Compound; Symmetry; Method; Result
YAg4Al; F-43m; optB88-vdW; volume 20 Å³ per atom
Ga3AlPSb3; R3m; MACE-MPA-0 (machine-learned potential); "elastic constant C44 24.19 GPa; Poisson's ratio (Hill average) 0.284; Vickers hardness (empirical estimate) 4.008 GPa; longitudinal speed of sound in a polycrystal 4.295 km/s; transverse speed of sound in a polycrystal 2.357 km/s; elastic Debye temperature 259.3 K"